Calculated properties

* MgSe–InAs heterointerface, strained to InAs<sub>0.75</sub>P<sub>0.25</sub> (110): HSE06 with spin–orbit coupling hole barrier from the first layer into the second -1.81 eV, calculated first layer's gap 3.34 eV, calculated second layer's gap 0.332 eV
* Ge–GaAs<sub>0.1875</sub>P<sub>0.4375</sub>Sb<sub>0.375</sub> heterointerface, strained to Ge (110): HSE06 with spin–orbit coupling hole barrier from the first layer into the second 0.231 eV, calculated first layer's gap 0.716 eV, calculated second layer's gap 1.21 eV
* In<sub>x</sub>Ga<sub>1−x</sub>As (x = 0.5625)–AlAs<sub>1−x</sub>Sb<sub>x</sub> (x = 0.75) heterointerface, strained to In<sub>0.5625</sub>Ga<sub>0.4375</sub>As (001): HSE06 with spin–orbit coupling hole barrier from the first layer into the second -0.236 eV, calculated first layer's gap 0.579 eV, calculated second layer's gap 1.25 eV
* InP0.0625Sb0.9375/Zn0.0625Cd0.5625Mg0.375Te on MgTe(110): HSE06 with spin–orbit coupling hole barrier from the first layer into the second 0.963 eV, calculated first layer's gap 0.0630 eV, calculated second layer's gap 1.87 eV
* ZnS0.25Se0.375Te0.375/InP on InP(110): HSE06 with spin–orbit coupling hole barrier from the first layer into the second 0.0301 eV, calculated first layer's gap 1.64 eV, calculated second layer's gap 1.38 eV
* MgSe–GaAs heterointerface, strained to MgS<sub>0.5</sub>Se<sub>0.5</sub> (110): HSE06 with spin–orbit coupling hole barrier from the first layer into the second -1.89 eV, calculated first layer's gap 3.50 eV, calculated second layer's gap 0.841 eV
* β-Ga<sub>2</sub>O<sub>3</sub>–β-Al<sub>0.5</sub>In<sub>0.25</sub>Ga<sub>1.25</sub>O<sub>3</sub> heterointerface, strained to β-Ga<sub>2</sub>O<sub>3</sub> (−201): a dielectric-dependent hybrid with spin–orbit coupling (remark: this method failed a lab check: barrier for holes) hole barrier from the first layer into the second -0.148 eV
* Hg0.3125Mg0.6875Se/In0.5625Ga0.4375As0.125P0.25Sb0.625 on CdS0.125Se0.875(110): HSE06 with spin–orbit coupling hole barrier from the first layer into the second -1.48 eV, calculated first layer's gap 1.81 eV
* Ca0.5Pb0.5Zr0.75Hf0.25O3/PbZr0.75Ti0.25O3 on CaZrO3(001): a dielectric-dependent hybrid with spin–orbit coupling hole barrier from the first layer into the second 0.233 eV, calculated first layer's gap 4.41 eV, calculated second layer's gap 2.98 eV
* BaZrO3/BaZr0.75Sn0.25O3 on BaZr0.5Sn0.5O3(001): a dielectric-dependent hybrid with spin–orbit coupling hole barrier from the first layer into the second 0.0111 eV, calculated first layer's gap 5.24 eV, calculated second layer's gap 5.50 eV
* Ge–GaAs<sub>1−x</sub>P<sub>x</sub> (x = 0.625) heterointerface, strained to Ge (110): HSE06 with spin–orbit coupling hole barrier from the first layer into the second 0.757 eV, calculated first layer's gap 0.716 eV, calculated second layer's gap 1.69 eV
* Mg<sub>x</sub>Zn<sub>1−x</sub>O (x = 0.125)–Mg<sub>0.25</sub>Cd<sub>0.125</sub>Zn<sub>0.625</sub>O heterointerface, strained to GaN (0001): HSE06 with spin–orbit coupling (remark: this method failed a lab check: barrier for holes) hole barrier from the first layer into the second 0.121 eV